Computed values

Q: What does derived from HSE06, and from the study of doping limits (r2SCAN, against HSE06's band edges) give for chalcopyrite ZnSiP2?
A: The span between the two doping limits is 2.13 eV.

Q: What does RPA, on RPBE's structures give for the (001) surface plane of GaBe2Ru2 (I4/mmm) (sites: 2)?
A: The adsorption energy of CO in the RPA is -1.56 eV.

Task: estimate the HSE06 result for SnTi3O8 (Cmmm).
Answer: volume 11 Å³/atom

Task: estimate the r²SCAN result for Sr7CoTi6Ir2O24 (Cm).
Answer: calculated band gap 0.0 eV

Q: What does LDA give for the (103) surface plane of Au2AgCu (P4/mmm)?
A: The surface energy is 1.4 J/m2.

Q: What does DD-r2SCANH with spin-orbit coupling give for WSrBa2O6 (C2/m)?
A: The excess of the least direct gap over the band gap by DD-r2SCANH is 0.14 eV.

Task: estimate the r²SCAN result for GaFeMn4 (Cmmm).
Answer: shear modulus 63 GPa and Young's modulus 148 GPa

Task: estimate the HSE06 result for Ag3BiTe4 (P-1).
Answer: calculated band gap 0.2 eV

Task: estimate the HSE06 result for CdInAsS (R3m).
Answer: calculated least direct gap 0.92 eV and calculated band gap with spin-orbit coupling 0.79 eV

Q: What does r²SCAN give for the (112) surface plane of IrErP (Pnma)?
A: The work function is 3.6 eV.

Task: estimate the r²SCAN result for Ir4Ru5 (I4/mmm).
Answer: density 17.02 g/cm³, energy above competing phases 43 meV/atom, cohesive energy 6.66 eV/atom and states at Fermi level 0.87 per eV per atom

Task: estimate the r2SCAN+U result for CrNa4O5 (P-1).
Answer: volume 16 Å³/atom